Crystal & Symmetry & Method & Result & expt. \\
\hline
Bi2Ga2Al2O9 & Pbam & DFT-r2SCAN & mean Bader charge (Bi) 1.94 e; mean Bader charge (Ga) 2.01 e; mean Bader charge (Al) 2.57 e; mean Bader charge (O) -1.45 e & - \\
Ba2LaBiO6 & C2/m & DFT-HSE06 & calculated band gap 3.50 eV & optical gap 1.77 eV (monoclinic double perovskite, powder, diffuse reflectance) \\